Computed values

Compound, Space group, Case, Functional, Remark, Result
BaAuSbTe3, "P21/m, #11", -, DFT-PBEsol, doubtful: the gap is so narrow that the bands may be inverted, CBM effective mass 0.20 m₀
Ti4Nb3, I4/mmm, -, DFT-HSE06, -, computed bandgap 0.00 eV
(110) In6P2As3Sb surface, "P2/m, #10", 3.4 Å thin film, DFT-PBEsol, -, specific surface energy 0.71 J/m^2
Al10As8BiP, P-4, -, DFT-PBEsol, -, CBM effective mass 0.29 m₀